L21 NbCo2Al by HSE12s -> net moment 0.60 μB per atom [measured: saturation moment per atom 0.338 μB (L2_1)]
CoNiCu6 in P3m1 by PBEsol -> net moment 0.18 μB per atom
Ti2CrGa2 in P4/mbm by r2SCAN -> net moment 0.42 μB per atom
CuAgSn2Zn2Mn2Se8 in C2 by HSE06 -> net moment 0.52 μB per atom
Rh2CoCu2Al5 in Amm2 by EV93 -> net moment 0.05 μB per atom
Pu2Ni2Sn (1 0 0) in P4/mbm, 3.5 Å thick film by LDA (remark: not the ground state) -> net moment 2.20 μB per atom
CoNiCu3 (1 1 0) in I4mm, 3.5 Å thick film by r²SCAN+rVV10 -> net moment 0.55 μB per atom
NpFe2Si2 (1 0 0) in I4/mmm, 7.8 Å thick film by LDA (remark: doubtful) -> net moment 0.40 μB per atom
RuCo2Ni2Al5 in Cm by HISS -> net moment 0.24 μB per atom
Ni4Al, (001) film, about 7 Å thick, with Ga for the outermost Al by PBEsol -> net moment 0.22 μB per atom
CsReF6 (11-20) in R-3, 12.1 Å thick film by HSE06 -> net moment 0.25 μB per atom
Fe3Co2 (0 0 1) in I4/mmm, 14.1 Å thick film by r2SCAN -> net moment 2.51 μB per atom
Ca6CoNiMn2O12 in R32 by r2SCAN (remark: not the ground state) -> net moment 0.50 μB per atom
Co2Au10InSn3 in Cm by HISS -> net moment 0.24 μB per atom
Fe2Pd8Au in C2/m by HSE12 -> net moment 0.86 μB per atom
Hf2WTiO8 (1 0 0) in Cmm2, 10.0 Å thick film by r2SCAN (remark: doubtful) -> net moment 0.17 μB per atom
AgCrTe2 (11-20) in R-3m, 3.9 Å thick film by HSE06 -> net moment 0.75 μB per atom
Nb2TiVO8 (1 0 0) in Cmmm, 9.9 Å thick film by r²SCAN+D3(BJ)-ATM -> net moment 0.25 μB per atom
Fe2Pd6Ag in C2/m by LDA -> net moment 0.87 μB per atom
Ta4Co5IrAl6 in Fmm2 by PBEsol -> net moment 0.13 μB per atom
MnSn4Te5 (1 1 0) in I4, 13.8 Å thick film by r2SCAN (remark: not the ground state) -> net moment 0.50 μB per atom
ScCo2 (10-10) in P63/mmc, 4.1 Å thick film by PBEsol -> net moment 0.71 μB per atom
Li2UBr6 in P-31c, isolated sheet, 2 ML by rVV10+SOC (remark: not the ground state) -> net moment 0.20 μB per atom
TbScGe in I4/mmm by HSE06 -> net moment 2.30 μB per atom
KUF6 (11-20) in R-3, 3.8 Å thick film by HISS -> net moment 0.12 μB per atom
Rh4Co (1 1 0) in I4/m, 8.3 Å thick film by PBEsol -> net moment 0.47 μB per atom
Ti4CoAg in P4/mmm by HSE06 -> net moment 0.09 μB per atom
Mn6InGa3Al2 in Cm by r2SCAN -> net moment 1.61 μB per atom
Y2V2O7 (1 1 0) in C2/m, 5.3 Å thick film by PBEsol -> net moment 0.18 μB per atom
Fe2Mo in P63/mmc, (10-10) surface, 12.0 Å film by vdW-DF2 -> net moment 0.48 μB per atom
Mo2VSe5Te in Cm by rev-vdW-DF2 -> net moment 0.06 μB per atom
MnAuZn2 (1 0 0) in I-4m2, 6.0 Å thick film by HSE06 -> net moment 1.17 μB per atom